Crystal	Space group	Theory	net magnetic moment μ [μB/atom]
CoNi$_4$Ag$_3$	P4mm, No. 99	DFT-r2SCAN	0.54